Calculated properties

compound, space group, theory, result
Ba3SbO, "Pm-3m, cubic", r²SCAN+rVV10, mean atomic volume 31.0 A^3/atom
Sc5In2Sb, "I4/mcm, tetragonal", DFT-r2SCAN, "number of electrons in occupied 5s states per Sb atom 1.6; antimony 5s band centre (filled states only, Fermi level at zero) -10.06 eV; number of electrons in occupied 5p states per Sb atom 4.0; antimony 5p band centre (filled states only, Fermi level at zero) -3.30 eV"